CdPbS2 (space group P4/mmm) | HSEsol | calculated band gap 0.00 eV
Cs2AlCl5 (space group P4/mmm) | PBEsol+D3(BJ) | calculated band gap 3.85 eV
Rb2Cd2SSe2 (space group C2/m) | RS-DDH | calculated band gap 2.81 eV
Hg3Mg4Se7 (space group R3) | DFT (LDA) | calculated band gap 0.75 eV
La2CuAl7 (space group P4mm) | hybrid DFT (HSE06) | calculated band gap 0.00 eV
CsHF (space group C2/m), under uniaxial strain of +1.5% in the [100] direction, other dimensions fixed | CAM-B3LYP | calculated band gap 10.30 eV
Y2IrSi (space group Amm2), -2% uniaxial strain along [001] | HISS | calculated band gap 0.00 eV
CdZnAl4O8 (space group F-43m) | CAM-B3LYP | calculated band gap 8.36 eV